First-principles data

Q: What does r2SCAN, of the electrons alone, at long wavelengths give for rhombohedral BiAlO3 [R3c]?
A: The refractive index n is 2.330 and the optical anisotropy Δn is 0.062.